At the r2SCAN level, Rb3MnF6 [P-1] shows a maximum site-projected spin moment of 3.740 μ_B.
According to PBE+U, KNiAs3O9 [P-6c2, hexagonal] has a maximum site-projected spin moment of 1.810 μ_B.
At the HSE03 level, BaSrFeBiO6 [F-43m, cubic] (uniaxially strained by +1% along [110]) (remark: not the ground state) shows a maximum site-projected spin moment of 3.082 μ_B.
At the PW91 level, Ba2ZrMoO6 [Fm-3m] (remark: doubtful) shows a maximum site-projected spin moment of 0.464 μ_B.
According to PBEsol, CuInF4 [R-3m, rhombohedral] has a maximum site-projected spin moment of 0.146 μ_B.
According to PBE, YFe2Cu5Al5 [Cm] has a maximum site-projected spin moment of 1.920 μ_B.
At the HSEsol level, CsCrP2Se7 [C2, monoclinic] (under 1.5 GPa) shows a maximum site-projected spin moment of 3.077 μ_B.
According to PBE, MnP-type FeAs has a maximum site-projected spin moment of 0.923 μ_B. Measurements on it find an ordered moment of 0.5 μB (MnP type, for Fe, double-helical spin order).